PBE predicts that SnSiO$_4$ (space group Cmmm) (-2% equibiaxial strain in (001)) has a lowest zone-centre optic mode frequency (negative when imaginary) of 130.6 cm^-1 and a mean electronic dielectric constant ε$_∞$ of 4.120.

PBEsol gives Al$_3$As$_2$Sb (space group Imm2) (+2% equibiaxial strain in (001)) (remark: doubtful) a mean electronic dielectric constant ε$_∞$ of 10.81.

PBE+D3(BJ) predicts that SnS$_2$ (space group Fd$\bar{3}$m) has an energy per atom referenced to the P63mc structure of 4.25 meV per atom.

PBEsol gives MoSi2-type AlAu$_2$ (remark: doubtful) a cell length c of 8.834 Å.

CHGNet 0.3.0 (machine-learned potential) predicts that Ag2TiMoO6 (space group P4/mmm) has an elastic constant C$_{44}$ of 42.84 GPa, a Hill-averaged Poisson ratio of 0.334, a longitudinal sound velocity v$_l$ (polycrystalline) of 6.300 km s⁻¹, a speed of sound (shear waves, polycrystal) of 3.148 km s⁻¹ and a Debye characteristic temperature from elastic data of 457.7 K.

PBEsol predicts that CuAu-ordered InGaP2 (space group P-4m2) (+1.5% uniaxial strain along [110]) has an average transverse strain of -0.490 %.

PBE predicts that Ga$_5$AlP$_4$As$_2$ (space group P3m1) (uniaxial strain ∥ [11$\bar{2}$0]: +1.6%) (remark: doubtful) has a m$_e$* of 0.24 m₀.

PBEsol gives TaNbW$_2$ (space group F$\bar{4}$3m) (under an applied pressure of 3 GPa) a cell volume per atom of 16 A^3/atom.

PBEsol predicts that Mg3STe2 (space group P-3m1) has a density ρ of 4.363 g/cm^3, a ⟨d$_{NN}$⟩ of 2.808 Å, an a-axis length of 4.013 Å, a cell length c of 9.828 Å and a ⟨d⟩ from the Mg site to its 6 NNs of 2.840 Å.

PBE predicts that WSi2 (space group P6422) (on the lattice of TaSi2) has an arithmetic mean of the Voigt and Reuss shear moduli of 109.8 GPa, a Young's modulus E in the Hill approximation of 265.5 GPa, an elastic constant C$_{11}$ of 264.9 GPa, an elastic constant C$_{12}$ of 43.39 GPa, an elastic constant C$_{13}$ of 107.0 GPa and an elastic constant C$_{33}$ of 370.2 GPa. In experiments on unstrained WSi2 (I4/mmm), the shear modulus is 204 GPa and the Young's modulus is 468 GPa.

LDA predicts that MgGeO$_2$ (space group P4/nmm) has a m$_e$* of 0.46 m₀.

SevenNet-0 (machine-learned potential) predicts that AsIn$_3$O$_6$ (space group R3) has an arithmetic mean of the Voigt and Reuss shear moduli of 24.11 GPa, a Young's modulus E in the Hill approximation of 66.84 GPa, an elastic constant C$_{11}$ of 169.8 GPa, an elastic constant C$_{12}$ of 121.5 GPa, an elastic constant C$_{13}$ of 62.28 GPa and an elastic constant C$_{33}$ of 107.7 GPa.

PBEsol predicts that layered perovskite KLaTiO$_4$ (under an applied pressure of 5 GPa) has a lowest zone-centre optic mode frequency (negative when imaginary) of 65.66 cm^-1, a mean electronic dielectric constant ε$_∞$ of 4.619, a n$_∞$ (orientational average) of 2.149 and a refractive index difference n$_e$ − n$_o$ of -0.117.

PBE+D3(BJ) gives NaIF2 (space group R-3m) a m$_e$* of 0.78 m₀.

MACE-MPA-0 (machine-learned potential) predicts that YGaN$_2$ (space group R$\bar{3}$m) has a cell volume per atom of 12 A^3/atom.

EAM (force field) predicts that PtCu$_2$Al (space group P2/m) (remark: doubtful: it relaxed to a cell whose proportions differ from the given one's by over 8%) has a bulk modulus B of 126 GPa.